DFT results

Crystal & Case & Theory & Remark & +1/0 trap level above the valence band edge of amorphous HfO$_2$ [eV] & Depth of the (+1/0) defect level below the conduction band edge of amorphous HfO$_2$ [eV] & +1/0 trap level above the valence band edge of amorphous SiO$_2$ [eV] & Depth of the (+1/0) defect level below the conduction band edge of amorphous SiO$_2$ [eV] \\
\hline
interstitial H near the interface of amorphous HfO2 on amorphous SiO2 & 3.8 Å into the amorphous HfO2 from interface 1, bonded to 1 O at charge +1, bonded to 3 Hf at charge -1 & hybrid DFT (HSE06) & one site in one model; one charge is only metastable; this method missed its lab check & 6.04 & -0.48 & 6.81 & 0.66 \\